Simulation summary

r2SCAN with HSE06 band edges predicts that a vacant Al site in AlSr2BaO4F (I4/mcm) has an emission width at 300 K (electron capture at charge -2) of 0.64 eV.
r2SCAN with HSE06 band edges gives Fe replacing Er in ErNaS2 (R-3m) an emission width at 300 K (hole capture at charge -1) of 0.38 eV.
r2SCAN with HSE06 band edges predicts that a Sr antisite on the Li site in LiSr2CN2Br3 (Fd-3m) (remark: further charges may be stable) has an emission width at 300 K (hole capture at charge 0) of 0.50 eV.
r2SCAN+rVV10 with HSE06 band edges predicts that an O antisite on the Br site in praseodymium oxybromide (PrOBr) (P4/nmm) has an emission width at 300 K (electron capture at charge 0) of 0.64 eV.
r2SCAN+rVV10 with HSE06 band edges gives Ba on Cs's site in CsCdBr3 (P63/mmc) an emission width at 300 K (hole capture at charge 0) of 0.65 eV.
r2SCAN with HSE06 band edges gives an O self-interstitial in Al2Sr2O5 (Ima2) (remark: further charges may be stable) an emission width at 300 K (electron capture at charge -1) of 0.75 eV.
DFT-HSE06 predicts that Ti replacing Al in YAG (YAG) (Ia-3d) (16a position with (x, y, z) = (0, 0, 0)) has an emission width at 300 K (hole capture at charge 0) of 0.75 eV.
r2SCAN with HSE06 band edges gives O vacancy in HfTiO4 (P-1) (site 2i at 0.29 0.04 0.38) (remark: further charges may be stable) an emission width at 300 K (hole capture at charge +1) of 0.65 eV.
r2SCAN with HSE06 band edges predicts that La replacing Sr in MgSrB2O5 (P21/c) has an emission width at 300 K (hole capture at charge -1) of 1.10 eV.
r2SCAN with HSE06 band edges predicts that a vacant N site in α-silicon nitride (P31c) (2a position with (x, y, z) = (0, 0, 0.29)) has an emission width at 300 K (hole capture at charge -1) of 0.66 eV.
r2SCAN with HSE06 band edges predicts that Li replacing Mg in BeMgO2 (Pna21) (remark: further charges may be stable) has an emission width at 300 K (electron capture at charge 0) of 0.86 eV.
r2SCAN with HSE06 band edges predicts that F replacing O in TiZr3O8 (I-42m) (Wyck. 8i, x/a = 0.21, y/b = 0.21, z/c = 0.16) (remark: further charges may be stable) has an emission width at 300 K (hole capture at charge 0) of 0.63 eV.
r2SCAN+rVV10 with HSE06 band edges gives Li on Mg's site in MgCd3S4 (P-43m) an emission width at 300 K (electron capture at charge 0) of 0.45 eV.
r2SCAN with HSE06 band edges predicts that interstitial H in CaCo2O4 (Pnma) has an emission width at 300 K (hole capture at charge 0) of 0.36 eV.
r2SCAN with HSE06 band edges predicts that P vacancy in Ga3AlP4 (P-43m) (remark: further charges may be stable) has an emission width at 300 K (hole capture at charge 0) of 0.38 eV.
r2SCAN with HSE06 band edges gives O vacancy in Mg3WO6 (R-3) (site 18f at 0.02 0.2 0.4) (remark: further charges may be stable) an emission width at 300 K (hole capture at charge +1) of 0.78 eV.
r2SCAN+rVV10 with HSE06 band edges gives Ge on As's site in ScAsS3 (Pnma) (remark: further charges may be stable) an emission width at 300 K (electron capture at charge 0) of 0.28 eV.
DFT-HSE06 predicts that N replacing O in monoclinic AlGaO3 (Wyck. 4i, x/a = 0.5, y/b = 0, z/c = 0.24) has an emission width at 300 K (hole capture at charge -1) of 0.72 eV.
DD-RSH-CAM predicts that an Al interstitial in dysprosium oxide (Dy2O3) (Ia-3) has an emission width at 300 K (hole capture at charge +2) of 0.66 eV.
DFT-HSE06 gives Pt on Si's site in alpha-quartz SiO2 (P3221) an emission width at 300 K (electron capture at charge 0) of 0.77 eV.
r2SCAN+rVV10 with HSE06 band edges predicts that a vacant Mg site in Al2Mg2Se5 (P-3m1) has an emission width at 300 K (electron capture at charge -1) of 0.40 eV.
r2SCAN+rVV10 with HSE06 band edges predicts that a H interstitial in P2S7 (P21/c) has an emission width at 300 K (hole capture at charge 0) of 0.58 eV.
DD-RSH-CAM gives B replacing Si in moissanite-6H (silicon carbide) (Wyck. 2b, frac. coords. 1/3 2/3 0.17) (remark: further charges may be stable) an emission width at 300 K (electron capture at charge 0) of 0.70 eV.
r2SCAN with HSE06 band edges gives a Ga antisite on the Ag site in chalcopyrite silver gallium sulfide (remark: further charges may be stable) an emission width at 300 K (hole capture at charge +1) of 0.47 eV.